Calculated properties

Task: estimate the DFT-r2SCAN result for an Ir₆Ti₅V(001) slab (space group #71) (film thickness 18.2 Å).
Answer: nearest-neighbor distance averaged over all atoms 2.600 Å, distance between the top and bottom atomic planes of the slab 16.76 Å and minimum interatomic distance 2.502 Å

Q: What does DFT-r2SCAN give for a MnNiP(100) slab (space group #129) (film thickness 8.4 Å)?
A: The nearest-neighbor distance averaged over all atoms is 2.286 Å, the distance between the top and bottom atomic planes of the slab is 7.257 Å and the minimum interatomic distance is 2.219 Å.

Task: estimate the DFT-PBEsol result for the (110) surface of Ti3Co2Al (space group P4/mmm) (8.0 Å film).
Answer: nearest-neighbor distance averaged over all atoms 2.471 Å, distance between the top and bottom atomic planes of the slab 6.419 Å and minimum interatomic distance 2.328 Å

Q: What does DFT-r2SCAN give for an AsB₅P₂Sb₂(11-20) slab (space group #160) (film thickness 6.9 Å)?
A: The nearest-neighbor distance averaged over all atoms is 2.009 Å, the distance between the top and bottom atomic planes of the slab is 6.132 Å and the minimum interatomic distance is 1.900 Å.

Q: What does DFT-r2SCAN give for a Pb₃Se₄Sn(100) slab (space group #139) (film thickness 6.1 Å)?
A: The nearest-neighbor distance averaged over all atoms is 2.776 Å, the distance between the top and bottom atomic planes of the slab is 2.827 Å and the minimum interatomic distance is 2.701 Å.

Q: What does DFT-r2SCAN give for a Ni₅Pd₂Pt₂(001) slab (space group #12) (film thickness 11.0 Å)?
A: The nearest-neighbor distance averaged over all atoms is 2.479 Å, the distance between the top and bottom atomic planes of the slab is 9.240 Å and the minimum interatomic distance is 2.374 Å.

Q: What does DFT-HSE06 give for a Cd₃MgSTe₃(11-20) slab (space group #156) (film thickness 6.7 Å)?
A: The nearest-neighbor distance averaged over all atoms is 2.652 Å, the distance between the top and bottom atomic planes of the slab is 5.057 Å and the minimum interatomic distance is 2.391 Å.

Task: estimate the DFT-r2SCAN result for the (101) surface of Sr4Mg3 (space group I4/mmm) (8.1 Å film).
Answer: nearest-neighbor distance averaged over all atoms 3.397 Å, distance between the top and bottom atomic planes of the slab 6.800 Å and minimum interatomic distance 3.075 Å

Q: What does DFT-r2SCAN give for the (100) surface of U2Ru2Sn (space group P4/mbm) (7.5 Å film)?
A: The nearest-neighbor distance averaged over all atoms is 2.674 Å, the distance between the top and bottom atomic planes of the slab is 5.755 Å and the minimum interatomic distance is 2.618 Å.

Q: What does DFT-r2SCAN give for an Al₄HfNi₂Y(010) slab (space group #38) (film thickness 4.1 Å)?
A: The nearest-neighbor distance averaged over all atoms is 2.493 Å, the distance between the top and bottom atomic planes of the slab is 2.357 Å and the minimum interatomic distance is 2.379 Å.

Q: What does DFT-r2SCAN give for an AsCTi₂(11-20) slab (space group #166) (film thickness 4.8 Å)?
A: The nearest-neighbor distance averaged over all atoms is 2.240 Å, the distance between the top and bottom atomic planes of the slab is 4.117 Å and the minimum interatomic distance is 2.085 Å.

Q: What does DFT-HSE06 give for a BaCrO₄(100) slab (space group #63) (film thickness 7.7 Å)?
A: The nearest-neighbor distance averaged over all atoms is 1.802 Å, the distance between the top and bottom atomic planes of the slab is 6.467 Å and the minimum interatomic distance is 1.603 Å.